When the reaction Ta(NH3)I3* → TaI3* + NH3* on N-terminated ε-TaN(10-11) is calculated with harmonic transition-state theory on r2SCAN+rVV10//rev-vdW-DF2 (remark: the same calculation in rev-vdW-DF2 missed its lab check on barriers; only an estimate, as no saddle converged), the log10 of the forward rate constant in s⁻¹ (200 °C) is 6.3, the log10 of the forward rate constant in s⁻¹ (300 °C) is 7.7, the log10 of the forward rate constant in s⁻¹ (400 °C) is 8.6 and the log10 of the backward rate constant in s⁻¹ (300 °C, per site at unit coverages) is 0.9.
When the aqueous cleavage of the Si-C bond of Si(CH2SiH3)F2-CH2SiH3 (a cluster model of SiC or SiCO) by HF (3 further explicit waters, etchant at 1 mol/L, associative path) is calculated with ωB97M-V/SMD//B3LYP-D4 (remark: this method missed its lab check), the electronic energy of the reactant complex relative to the separated reactants is -20.3 kJ/mol, the electronic energy of the first transition state relative to the separated reactants (Si-F forms and H transfer) is -7.8 kJ/mol, the electronic energy of the intermediate relative to the separated reactants (adduct) is -20.4 kJ/mol, the electronic energy of the second transition state relative to the separated reactants (Si-C breaks and 2 H transfers) is 102.7 kJ/mol and the electronic energy of the product complex relative to the separated reactants is -107.3 kJ/mol.
When Al-terminated L12 Al3Sc(110) with a flat, clean surface (primitive surface cell) is calculated with r²SCAN (remark: not checked against measurements), the fraction of electrons reflected into another band is 0.12.
When the aqueous conversion of [GaF5]²⁻ (trigonal bipyramidal, singlet) to [GaF5(H2O)]²⁻ (octahedral, singlet) (balanced by liquid water) is calculated with r2SCAN-D4/SMD//B3LYP-D4 with no outer waters (remark: not checked against measurements), the standard Gibbs energy change at 25 °C is 7.8 kJ/mol.
We ran optB88-vdW//r2SCAN+rVV10 on the reaction Mo(C6H6)2 → C12H11Mo* + H* (by C-H scission) at a full inhibitor layer of aniline (bound by aniline → C6H6N* + ½ H2; 2.0 per nm²) on clean (110) surface of tungsten (1.48 nm² cell) (remark: not checked against measurements; a spectator ligand has slipped on or left its metal; a structure isn't fully relaxed; other bonds change too) and found that its reaction energy (from the separated reactants to the adsorbed products) is 0.32 eV.
When gaseous WOF4(AsH3)⁻ (doublet, anion of: (arsine)tetrafluorooxotungsten) is calculated with ωB97X-D3(BJ), the zero-point energy is 0.953 eV.
We ran r2SCAN+rVV10 on the reaction Si-O + H2 → Si-H + H-O of one molecule with one Si-O bond in organosilicate glass (SiCOH) with CH3/Si = 1 (Si22C22O33H66 model) (at the bond with the lowest transition state found) (remark: barely checked against measurements; the glass is a bond-switching model; probably about 0.2 eV too low, to judge by coupled cluster on molecules) and found that its activation barrier (from the molecule's lowest state beside the bond) is 2.55 eV.
We ran r2SCAN-D4//ωB97X-D3(BJ) on gaseous SiF3(OSiH3) (name: trifluoro(siloxy)silane) (remark: not checked against measurements) and found that its vertical ionization energy is 11.77 eV and its adiabatic ionization energy is 10.96 eV.
When interstitial Cr (Cr(i)) in β-gallium sesquioxide in C2/m is calculated with r²SCAN (remark: a lower state may be missing), the local moment on the Cr atom (charge +1, in its PAW sphere) is 3.55 μB and the local moment on the Cr atom (charge 0, in its PAW sphere) is 3.10 μB.
We ran HSE06 on chlorine substituting for oxygen in amorphous InGaZnO4 with a low density of 4.75 g/cm³ (at an O site originally bonded to Ga at 1.88 Å, Zn at 2.01 Å, In at 2.26 Å, In at 2.45 Å) (remark: a learned potential made the glass; not checked against measurements; one site in one model) and found that its transition level below conduction band (+1/-1) is 0.09 eV.
When gaseous InCl3(OH2) (name: aquatrichloroindium) is calculated with ωB97M-V without VV10//ωB97X-D3(BJ), the dipole moment is 4.11 D.
We ran PBEsol on w-AlN:La with La at 33.3% of cation sites ((0001) film at +2% biaxial strain, one quasi-random Al32La16N48 cell) (remark: not checked against measurements) and found that its static permittivity perpendicular to c (at fixed strain) is 16.99 and its static permittivity along c (at fixed strain) is 19.54.
We ran transition-state theory on ωB97M(2)//PBE0-D3(BJ) on the gas-phase reaction MgEt2 + H2O → MgEt(OH) + C2H6 (remark: not checked against measurements; the reactants first form a complex; the barrier from the reactants' complex may be much higher) and found that its log10 of the rate per molecule in s⁻¹ under 100 Pa of the co-reactant (200 °C) is 6.1, its log10 of the rate per molecule in s⁻¹ under 100 Pa of the co-reactant (300 °C) is 5.5 and its log10 of the rate per molecule in s⁻¹ under 100 Pa of the co-reactant (400 °C) is 5.1.
We ran HSE06 on r2SCAN geometries on an O atom (bonded to 2 Ga and 1 Zn; 3.47 Å from the defect) at an O vacancy holding one H (charge +1; as H on metal; the missing O was bonded to 3 Ga; nearest metals Ga at 1.7 Å, Ga at 2.7 Å, Zn at 3.2 Å, Ga at 3.3 Å and Zn at 3.5 Å) in a-In–Ga–Zn–O with cation ratio In:Ga:Zn = 1:2:1 (remark: such values missed their lab check; a learned potential made the glass) and found that its quadrupole coupling C_Q of ¹⁷O is 5.27 MHz.
We ran LDA on α-PbO2-type TiO2 with 1 Zn for Ti and 2 Ta for Ti in 8 formula units (lowest arrangement found, stress-free) (remark: the same calculation in r2SCAN+rVV10 missed its lab check; these methods wrongly put other TiO2 phases below rutile; the α-PbO2-type cell's phonons weren't tested) and found that its energy relative to the rutile phase is -30.0 meV per formula unit.
We ran ωB97X-D3(BJ) on gaseous GaBr3(OMe2)⁺ (doublet, cation of: tribromo(dimethyl ether)gallium) and found that its highest Hirshfeld spin population on one Br atom is 0.50 and its Hirshfeld spin population on the dimethyl ether ligand is 0.00.
When the reaction Al(CH3CH(CH2)CH3)2(N(CH3)2)* → Al(CH3CH(CH2)CH3)2* + N(CH3)2* on Al-terminated Al3Ta(110) is calculated with rev-vdW-DF2 (remark: this method puts whole depositions too far uphill), the reaction energy (each species adsorbed separately) is 0.22 eV.
We ran r2SCAN+rVV10 on SiCl4 on clean β-Si3N4(10-10) (coverage 0.76 per nm², intact) (remark: at best metastable, as a reacted form is lower in r2SCAN+rVV10) and found that its deformation energy of the surface is 0.25 eV, its deformation energy of the adsorbate is 0.19 eV, its interaction energy of the deformed adsorbate and surface is -1.24 eV, its nonlocal dispersion term of the adsorption energy is -0.35 eV, its zero-point energy change on adsorption is 0.02 eV and its highest harmonic wavenumber of the adsorbate is 671 cm-1.
When the etch step F2(g) → F (on a further Ge) + F (on a further Si), with the surface's Ge-Si parted (the first reaction of F2 near the Si-Ge back bond of (*Ge)SiF3; once the site has reacted with 2 F2) on Si0.5Ge0.5(100)-(2×1), with one F on each dimer atom (at a site where one Ge atom starts bonded to Si at 2.36, Ge at 2.43, Ge at 2.44, Ge at 2.45 Å, 1.22 nm² cell) is calculated with r2SCAN+rVV10 (remark: one random arrangement of the alloy), the zero-point correction to the adsorption energy before reaction is 0.02 eV and the zero-point correction to the reaction energy (from the separated reactants to the product) is 0.06 eV.
We ran r²SCAN on the vacancy-mediated jump of one Zr solute atom into an adjacent vacant Ru site in elemental ruthenium in P63/mmc (2.64 Å jump with fractional vector 0.33, 0.67, 0.5) (remark: not checked against measurements) and found that its energy barrier is 0.42 eV.
When the carbon adatom layer on (010)-oriented ScSi with Sc/Si surface termination (axes chosen so that c < a < b) (1.16 nm² cell) is calculated with r2SCAN+rVV10//rev-vdW-DF2 (remark: not checked against measurements; the surface itself rearranges), the mean formation energy per adsorbate (12.0 per nm², against CH4(g) and H2(g)) is 2.20 eV.
We ran LAK on r2SCAN geometries on a Ga atom (with a share of the trapped electrons; neighbours O at 1.85, 1.91 and 1.99 Å; nearest metal Zn at 2.33 Å; 3.67 Å from the defect) at interstitial H (charge -1; as a hydroxyl; nearest metals Ga at 2.5 Å, Zn at 2.5 Å, Ga at 2.6 Å, In at 3.0 Å and Zn at 3.4 Å) in a-In–Ga–Zn–O with cation ratio In:Ga:Zn = 1:3:2 (remark: such values missed their lab check; a learned potential made the glass; metals trap two of the electrons, and in HSE06 such forms are almost never as stable as charge +1) and found that its quadrupole coupling C_Q of ⁷¹Ga is -31.0 MHz and its field-gradient asymmetry η is 0.69.
When the ionization of [SnCl(OH)3(H2O)2] in water to its conjugate base [SnCl(OH)4(H2O)]⁻ and H⁺ is calculated with r2SCAN-D4/SMD//B3LYP-D4 with 12 explicit outer waters (remark: the same calculation in ωB97M-V/SMD missed its lab check; the method's mean absolute error on like measurements is 2.6 log units), the pKa at 25 °C is 5.2.
When Hf0.5Zr0.5O2 (polar orthorhombic Pca2₁) doped with Ba on 3.12% of the cation sublattice and charge-balanced by vacancies on 1.56% of O sites ((001) film at 0% biaxial strain, one quasi-random Zr16Hf15BaO63 cell, single domain, axis 1 the long one and 3 along the polarization as counted from fluorite) is calculated with PBEsol (remark: not checked against measurements), the piezoelectric constant e33 is -1.43 C/m², the piezoelectric constant e31 is -1.51 C/m², the piezoelectric constant e32 is -1.72 C/m², the piezoelectric constant e15 is -0.25 C/m² and the piezoelectric constant e24 is 0.64 C/m².